Calculated properties

## tetragonal BaMg₂Ag₄Si₂ in P4/mmm
DFT (r2SCAN) results
formation energy per atom: -0.24 eV atom⁻¹